According to DFT-r2SCAN, an O atom (neighbours Ga at 1.96 Å (which has 5 O), Ga at 2.10 Å (5 O), In at 2.22 Å (6 O)) in a-InGaZnO (In:Ga:Zn = 4:2:3) (melt-quench model no. 1, without defects) (remark: not checked against measurements; a learned potential made the glass) has an initial-state O 1s core-level binding energy shift relative to the O average in the defect-free film of -0.24 eV.
According to optB88-vdW//rev-vdW-DF2, the elementary step Al(N(CH3)2)2* + TiI4* → Al(N(CH3)2)2I* + TiI3* on γ-TiAl(110) with Al termination (remark: this method puts whole depositions too far uphill; an adsorbed state has a lower form, perhaps behind a barrier) has an energy of reaction with all species adsorbed separately of -1.52 eV.